Calculated properties

1. beta-Si3N4 in P63/m, Ge on Si's site, neutral: r2SCAN Ge off-centering distance d_off 0.03 Å